First-principles data

[GGA-PBEsol] otherwise H-covered Si(110), band of the Si-H stretch of SiH bonded to three Si (3 modes per cell) at the reacting site after the step SiHCl3(g) → SiHCl2* + Cl* (at two bonded surface atoms (bare Si and bare Si)), 1.3 nm² cell (remark: the product may have lower forms): harmonic band position averaged over modes with intensities as weights = 2109 1/cm